O2 on (0001)-oriented ruthenium strained by +2%, with an oxygen adlayer of 3/4 monolayer by BEEF-vdW (Quantum ESPRESSO) → barrier to O2 dissociation 0.21 eV, reaction energy for dissociative O2 adsorption -3.34 eV, work function Φ before O2 reaches the surface 6.64 eV
O2 on Ir(111), bare by BEEF-vdW (VASP, free layers: 2, k points: 12, layers: 4) → barrier to O2 dissociation 0.00 eV, reaction energy for dissociative O2 adsorption -2.90 eV, work function Φ before O2 reaches the surface 5.71 eV
O2 on O-precovered Rh(111) (θ_O = 3/8 ML, O adjacent to the pair) by r2SCAN (our DFT code, free layers: 2, k points: 12, layers: 4) → barrier to O2 dissociation 0.20 eV, reaction energy for dissociative O2 adsorption -2.38 eV, work function Φ before O2 reaches the surface 6.04 eV
O2 on Ru(0001) capped with one atomic layer of Pd at 1/4 ML O coverage by r2SCAN (VASP, free layers: 2, k points: 12, layers: 4) → barrier to O2 dissociation 0.94 eV, reaction energy for dissociative O2 adsorption -0.13 eV, work function Φ before O2 reaches the surface 5.97 eV
O2 on Ir(111) covered by a single atomic layer of Rh (no coadsorbates) by the mean of r2SCAN and BEEF-vdW → barrier to O2 dissociation 0.00 eV, reaction energy for dissociative O2 adsorption -3.82 eV, work function Φ before O2 reaches the surface 5.17 eV
O2 on Pt(111) capped with one atomic layer of Pd at 1/2 ML O coverage by r2SCAN (our DFT code) → barrier to O2 dissociation 1.63 eV, reaction energy for dissociative O2 adsorption 0.08 eV, work function Φ before O2 reaches the surface 6.29 eV
O2 on the Ti(0001) surface with 3/4 monolayer of preadsorbed oxygen by BEEF-vdW (VASP, free layers: 2, k points: 12, layers: 4) → barrier to O2 dissociation 0.00 eV, reaction energy for dissociative O2 adsorption -9.17 eV, work function Φ before O2 reaches the surface 5.04 eV
O2 on Ru(0001) capped with one atomic layer of Pt at 1/4 ML O coverage by the mean of r2SCAN and BEEF-vdW → barrier to O2 dissociation 1.29 eV, reaction energy for dissociative O2 adsorption 0.63 eV, work function Φ before O2 reaches the surface 6.14 eV
O2 on O-precovered Mo(110) (θ_O = 3/8 ML, O adjacent to the pair) by BEEF-vdW (VASP, free layers: 2, k points: 12, layers: 4) → barrier to O2 dissociation 0.00 eV, reaction energy for dissociative O2 adsorption -6.65 eV, work function Φ before O2 reaches the surface 5.23 eV
O2 on the Re(0001) surface with 1/4 monolayer of preadsorbed oxygen by BEEF-vdW (Quantum ESPRESSO, free layers: 2, k points: 12, layers: 4) → barrier to O2 dissociation 0.00 eV, reaction energy for dissociative O2 adsorption -6.49 eV
O2 on Re(0001) capped with one atomic layer of Ru at 1/4 ML O coverage by BEEF-vdW (VASP, free layers: 2, k points: 12, layers: 6, spin orbit: False) → barrier to O2 dissociation 0.00 eV, reaction energy for dissociative O2 adsorption -3.76 eV, work function Φ before O2 reaches the surface 5.19 eV
O2 on Ru(0001) capped with one atomic layer of Rh at 1/4 ML O coverage by BEEF-vdW (VASP, free layers: 2, layers: 6) → barrier to O2 dissociation 0.00 eV, reaction energy for dissociative O2 adsorption -1.99 eV, work function Φ before O2 reaches the surface 5.79 eV
O2 on Os(0001) with 3/8 ML of preadsorbed O away from the pair by the mean of r2SCAN and BEEF-vdW → barrier to O2 dissociation 0.00 eV, reaction energy for dissociative O2 adsorption -3.76 eV, work function Φ before O2 reaches the surface 5.70 eV
O2 on Pt(111) capped with one atomic layer of Rh at 3/4 ML O coverage by BEEF-vdW (Quantum ESPRESSO) → barrier to O2 dissociation 0.61 eV, reaction energy for dissociative O2 adsorption -2.41 eV, work function Φ before O2 reaches the surface 6.80 eV
O2 on the Al(111) surface with 1/2 monolayer of preadsorbed oxygen by the mean of r2SCAN and BEEF-vdW → barrier to O2 dissociation 0.00 eV, reaction energy for dissociative O2 adsorption -10.09 eV, work function Φ before O2 reaches the surface 4.18 eV